| formula | symmetry | functional | B_0 [GPa] |
|---|---|---|---|
| Al₂Ga₅Ag | P1 | r2SCAN | 69 |